Simulation summary

Calculations on magnesium orthovanadate in P21/c, no. 14 with r2SCAN+U yield a ρ_calc of 2.88 g/cm3 and a formation energy ΔEcp relative to the most competing phases of 33 meV atom⁻¹. Measurements on Mg3V2O8 (orthorhombic, Cmce) find a density of 3.473 g/cm³ (calculated from unit cell, X-ray). With r2SCAN meta-GGA, we obtain for Hf2RuTl2 in I4/mmm, no. 139 a ρ_calc of 13.38 g/cm3, an energy of cohesion of 4.78 eV atom⁻¹ and a DOS at EF of 0.597 per eV per atom. Calculations on Ta2ReAu in P4/nmm, no. 129 with r2SCAN meta-GGA yield a ρ_calc of 18.41 g/cm3, a formation energy ΔEcp relative to the most competing phases of 70 meV atom⁻¹, an energy of cohesion of 6.98 eV atom⁻¹ and a DOS at EF of 0.43 per eV per atom. Calculations on Sc3Pd2Pt6Sn4 in R-3m, no. 166 with r2SCAN meta-GGA yield a ρ_calc of 12.13 g/cm3, a formation energy ΔEcp relative to the most competing phases of 146 meV atom⁻¹, an energy of cohesion of 5.25 eV atom⁻¹ and a DOS at EF of 0.47 per eV per atom. With r2SCAN+rVV10, we obtain for Pt8Cu3Ag5 in R-3m a ρ_calc of 15.95 g/cm3, a formation energy ΔEcp relative to the most competing phases of 1 meV atom⁻¹, an energy of cohesion of 4.94 eV atom⁻¹ and a DOS at EF of 0.38 per eV per atom. Calculations on MgSc4N4 in I4/m, no. 87 with r2SCAN meta-GGA yield a ρ_calc of 3.78 g/cm3, a formation energy ΔEcp relative to the most competing phases of 148 meV atom⁻¹, an energy of cohesion of 5.90 eV atom⁻¹ and a DOS at EF of 0.09 per eV per atom. With r2SCAN+rVV10, we obtain for Ga5As4 in I-4m2, no. 119 a ρ_calc of 5.27 g/cm3, a formation energy ΔEcp relative to the most competing phases of 42 meV atom⁻¹, an energy of cohesion of 3.39 eV atom⁻¹ and a DOS at EF of 0.10 per eV per atom. With r2SCAN+rVV10, we obtain for KAlTeSe in C2/c, no. 15 a ρ_calc of 3.61 g/cm3 and an energy of cohesion of 3.56 eV atom⁻¹. With r2SCAN meta-GGA, we obtain for ZrTaSi2AsSe in P4/nmm a ρ_calc of 7.50 g/cm3, a formation energy ΔEcp relative to the most competing phases of 11 meV atom⁻¹, an energy of cohesion of 5.59 eV atom⁻¹ and a DOS at EF of 0.24 per eV per atom. With r2SCAN+rVV10, we obtain for lanthanum monoxide in P-3m1, no. 164 a ρ_calc of 5.51 g/cm3, a formation energy ΔEcp relative to the most competing phases of 104 meV atom⁻¹ and an energy of cohesion of 6.57 eV atom⁻¹. With r2SCAN meta-GGA, we obtain for Nb3Ni in Pm-3n, no. 223 a ρ_calc of 8.60 g/cm3, a formation energy ΔEcp relative to the most competing phases of 60 meV atom⁻¹, an energy of cohesion of 6.03 eV atom⁻¹ and a DOS at EF of 0.95 per eV per atom. With r2SCAN meta-GGA, we obtain for AlVO3 in R3c, no. 161 a ρ_calc of 4.50 g/cm3, a formation energy ΔEcp relative to the most competing phases of 59 meV atom⁻¹ and an energy of cohesion of 6.28 eV atom⁻¹. With r2SCAN meta-GGA, we obtain for MgSc4ZrN6 in C2/m a ρ_calc of 4.61 g/cm3, a formation energy ΔEcp relative to the most competing phases of 2 meV atom⁻¹ and an energy of cohesion of 6.34 eV atom⁻¹. With DFT-LDA, we obtain for MoOsIrPt in P2/m, no. 10 a ρ_calc of 19.69 g/cm3 and a DOS at EF of 0.70 per eV per atom. Calculations on VAl4 in P21/m, no. 11 with r2SCAN meta-GGA yield a ρ_calc of 3.57 g/cm3, a formation energy ΔEcp relative to the most competing phases of 29 meV atom⁻¹, an energy of cohesion of 4.05 eV atom⁻¹ and a DOS at EF of 0.31 per eV per atom. Calculations on TiGa2Ge in I4/mmm, no. 139 with r2SCAN meta-GGA yield a ρ_calc of 6.93 g/cm3, a formation energy ΔEcp relative to the most competing phases of 95 meV atom⁻¹, an energy of cohesion of 3.84 eV atom⁻¹ and a DOS at EF of 0.54 per eV per atom. Calculations on HoZnPO in P63mc with r2SCAN meta-GGA yield a ρ_calc of 7.09 g/cm3 and a formation energy ΔEcp relative to the most competing phases of 13 meV atom⁻¹. With r2SCAN+rVV10, we obtain for Li2BaSnTe4 in I-42m, no. 121 a ρ_calc of 4.88 g/cm3 and an energy of cohesion of 3.43 eV atom⁻¹. Calculations on Hf3C2S in P63/mmc, no. 194 with r2SCAN meta-GGA yield a ρ_calc of 11.61 g/cm3, a formation energy ΔEcp relative to the most competing phases of -7 meV atom⁻¹, an energy of cohesion of 7.57 eV atom⁻¹ and a DOS at EF of 0.15 per eV per atom. Calculations on praseodymium tetraboride in P4/mbm, no. 127 with r2SCAN meta-GGA yield a ρ_calc of 5.57 g/cm3, a formation energy ΔEcp relative to the most competing phases of -57 meV atom⁻¹ and a DOS at EF of 0.09 per eV per atom. In experiments on it, the density is 5.74 g/cm³ (tetragonal). Calculations on Ba3SnO5 in I4/mcm, no. 140 with r2SCAN meta-GGA yield a ρ_calc of 6.10 g/cm3 and an energy of cohesion of 5.13 eV atom⁻¹. Calculations on Cs2GaTaSe4S in P21, no. 4 with r2SCAN+rVV10 yield a ρ_calc of 5.11 g/cm3, a formation energy ΔEcp relative to the most competing phases of 18 meV atom⁻¹ and an energy of cohesion of 4.18 eV atom⁻¹. Calculations on KNa2Te in R3m, no. 160 with r2SCAN+rVV10 yield a ρ_calc of 2.31 g/cm3, a formation energy ΔEcp relative to the most competing phases of 192 meV atom⁻¹, an energy of cohesion of 2.14 eV atom⁻¹ and a DOS at EF of 0.21 per eV per atom. With r2SCAN+rVV10, we obtain for GaSb5 in Cm (no spin) a ρ_calc of 6.29 g/cm3 and a DOS at EF of 0.051 per eV per atom. With r2SCAN+U, we obtain for Th2S3-type titanium sesquioxide in Pnma, no. 62 a ρ_calc of 5.17 g/cm3 and a formation energy ΔEcp relative to the most competing phases of 63 meV atom⁻¹. Experiment gives Ti2O3 (corundum type, R-3c) a density of 4486 kg/m³. Calculations on CaNb3C4 in R-3m, no. 166 with r2SCAN meta-GGA yield a ρ_calc of 6.22 g/cm3, a formation energy ΔEcp relative to the most competing phases of 164 meV atom⁻¹, an energy of cohesion of 6.88 eV atom⁻¹ and a DOS at EF of 0.37 per eV per atom. With r2SCAN meta-GGA, we obtain for YPd4Cu6Au2 in Immm, no. 71 a ρ_calc of 11.24 g/cm3, a formation energy ΔEcp relative to the most competing phases of 16 meV atom⁻¹, an energy of cohesion of 4.22 eV atom⁻¹ and a DOS at EF of 0.38 per eV per atom. With r2SCAN+rVV10, we obtain for (CH4)8(CS2) in C2, no. 5 a ρ_calc of 0.80 g/cm3, a formation energy ΔEcp relative to the most competing phases of 20 meV atom⁻¹ and an energy of cohesion of 3.71 eV atom⁻¹. Calculations on Ni2VPb in P4/nmm, no. 129 with r2SCAN meta-GGA yield a ρ_calc of 9.46 g/cm3, a formation energy ΔEcp relative to the most competing phases of 170 meV atom⁻¹, an energy of cohesion of 4.20 eV atom⁻¹ and a DOS at EF of 0.65 per eV per atom. With r2SCANh, we obtain for Mg32CrV7O40 in P2/m a ρ_calc of 4.03 g/cm3 and a formation energy ΔEcp relative to the most competing phases of 19 meV atom⁻¹. Calculations on chromium arsenide in P63/mmc, no. 194 with r2SCAN+rVV10 yield a ρ_calc of 6.38 g/cm3, a formation energy ΔEcp relative to the most competing phases of -106 meV atom⁻¹, an energy of cohesion of 3.82 eV atom⁻¹ and a DOS at EF of 0.32 per eV per atom. In experiments on CrAs (B31 (MnP type), Pnma), the density is 6.81 g/cm³. Calculations on K16N15ClO16F32 in Cm, no. 8 with r2SCANh yield a ρ_calc of 2.26 g/cm3.